{"formula": "cubic AlSb (110) surface", "sg": "F-43m", "case": "thickness t = 8.8 Å", "xc": "SCAN", "remark": "doubtful: it includes the strain energy of another functional's geometry", "surface energy [J/m2]": 0.68}
{"formula": "hcp Zn (10-10) surface", "case": "thickness t = 9.2 Å", "measured": "Zn (P63/mmc): mean surface energy 0.83 J/m² (at melting point)", "xc": "PBEsol", "remark": "doubtful: it includes the strain energy of another functional's geometry", "surface energy [J/m2]": 0.88}
{"formula": "cubic Ag (001) surface", "sg": "Fm-3m", "case": "thickness t = 12.2 Å", "measured": "Ag (Fm-3m): mean surface energy 1.14 J/m²", "xc": "SCC-DFTB (tight binding)", "surface energy [J/m2]": 1.20}
{"formula": "trigonal BiSbTe (11-20) surface", "sg": "P3m1", "case": "thickness t = 8.8 Å", "xc": "PBE", "remark": "doubtful: it includes the strain energy of another functional's geometry", "surface energy [J/m2]": 0.38}
{"formula": "orthorhombic ordered Ge0.5Si0.5O2 (100) surface", "sg": "Cmmm", "case": "thickness t = 9.2 Å", "xc": "rigid-ion Morse (force field)", "surface energy [J/m2]": 2.07}
{"formula": "orthorhombic PtPdSi2 (010) surface", "sg": "Pmc21", "case": "thickness t = 18.0 Å", "xc": "PET-OMat-S (machine-learned potential)", "surface energy [J/m2]": 1.77}
{"formula": "face-centered cubic Cu (111) surface", "case": "thickness t = 4.2 Å", "measured": "Cu (Fm-3m): mean surface energy 1.67 J/m² (solid-vapour, used for boundary data at 1065 C)", "xc": "PBE", "surface energy [J/m2]": 1.26}
{"formula": "HfZrO4", "sg": "Pmmn", "case": "(010) surface, 7.1 Å film", "xc": "BLYP", "remark": "doubtful: it includes the strain energy of another functional's geometry", "surface energy [J/m2]": 0.81}
{"formula": "rock-salt LiI (001) surface", "case": "thickness t = 8.9 Å", "xc": "MACE-MPA-0 (machine-learned potential)", "surface energy [J/m2]": 0.10}
{"formula": "monoclinic Pt2AuAg (010) surface", "sg": "C2/m", "case": "thickness t = 8.4 Å", "xc": "LDA", "remark": "doubtful: it includes the strain energy of another functional's geometry", "surface energy [J/m2]": 2.22}
{"formula": "w-BN", "sg": "P63mc", "case": "(11-20) surface, 6.4 Å film", "xc": "PBEsol", "remark": "doubtful: it includes the strain energy of another functional's geometry", "surface energy [J/m2]": 2.54}
{"formula": "AlB2-type MgB2 (11-20) surface", "sg": "P6/mmm", "case": "thickness t = 7.6 Å", "xc": "SevenNet-0 (machine-learned potential)", "surface energy [J/m2]": 2.22}
{"formula": "CuPt-ordered In0.5Ga0.5Sb (11-20) surface", "case": "thickness t = 8.9 Å", "xc": "LDA", "surface energy [J/m2]": 0.54}
{"formula": "Mn2SSe", "sg": "P3m1", "case": "(11-20) surface, 4.0 Å film", "xc": "PBEsol", "remark": "not the ground state", "surface energy [J/m2]": 0.44}
{"formula": "fcc Co (111) surface", "case": "thickness t = 8.1 Å", "measured": "Co (Fm-3m): mean surface energy 1.95 J/m² (solid-vapour, near melting point)", "xc": "WC", "remark": "doubtful: it includes the strain energy of another functional's geometry", "surface energy [J/m2]": 2.41}
{"formula": "NbW", "sg": "Cmmm", "case": "(100) surface, 9.6 Å film", "xc": "LDA", "remark": "doubtful: it includes the strain energy of another functional's geometry", "surface energy [J/m2]": 3.76}
{"formula": "tetragonal Pb3Sn2SeTe4 (100) surface", "sg": "I4mm", "case": "thickness t = 8.9 Å", "xc": "PBE", "remark": "doubtful: it includes the strain energy of another functional's geometry", "surface energy [J/m2]": 0.21}
{"formula": "rhombohedral PbSiGe2 (11-20) surface", "sg": "R3m", "case": "thickness t = 10.4 Å", "xc": "PBEsol", "surface energy [J/m2]": 0.71}
{"formula": "In4GaP2As3", "sg": "Imm2", "case": "(100) surface, 8.5 Å film", "xc": "PET-MAD-S 1.6 (machine-learned potential)", "surface energy [J/m2]": 0.63}
{"formula": "petříčekite (CuSe2)", "case": "(100) facet, thickness t = 5.0 Å", "xc": "PBE+D3(BJ)", "remark": "doubtful: it includes the strain energy of another functional's geometry", "surface energy [J/m2]": 0.70}
{"formula": "monoclinic TiTaSi4 (001) surface", "sg": "P2/c", "case": "thickness t = 6.2 Å", "xc": "PET-OMAD-S (machine-learned potential)", "surface energy [J/m2]": 2.62}
{"formula": "scheelite-type NaO4I (001) surface", "case": "thickness t = 14.7 Å", "xc": "r2SCAN", "surface energy [J/m2]": 0.25}
{"formula": "rhombohedral ordered AlAs0.5Sb0.5 (11-20) surface", "sg": "R3m", "case": "thickness t = 8.4 Å", "xc": "PBEsol", "surface energy [J/m2]": 0.64}
{"formula": "orthorhombic MnWSi2 (010) surface", "sg": "Amm2", "case": "thickness t = 9.0 Å", "xc": "PET-OMat-S (machine-learned potential)", "surface energy [J/m2]": 2.23}